| compound | space group | method | Hill shear modulus [GPa] | Young's modulus E in the Hill approximation [GPa] | largest normal-mode wavenumber at the simulation cell's Brillouin-zone center [1/cm] | excess enthalpy over a mechanical mixture of R-3 RbLi2BiCl6 and R-3 RbLi2BiBr6 [meV per atom] | Poisson's ratio (Voigt–Reuss–Hill average) | longitudinal sound speed in the polycrystalline material [km/s] |
|---|---|---|---|---|---|---|---|---|
| RbLi2BiBrCl5 | P1, No. 1 | GGA-PBEsol | 6.93 | 17.91 | 291.6 | -0.153 | 0.292 | 2.742 |